DFT results

With r²SCAN with HSE06 band edges, we obtain for a Ti atom occupying a Ga lattice site in ordered Ga0.125Al0.875N in Cm (atomically ordered alloy, growth limit most favourable to defect formation, titanium and gallium chemical potentials of -2.6 and 0 eV, respectively, measured from the elements) (remark: not checked against measurements) a defect formation energy of the +1 charge state for EF at the valence band edge of -1.67 eV, a defect formation energy of the 0 charge state for EF at the valence band edge of 2.17 eV, a defect formation energy of the -1 charge state for EF at the valence band edge of 7.16 eV, a defect formation energy of the -2 charge state for EF at the valence band edge of 13.03 eV and a midgap formation energy of 0.94 eV.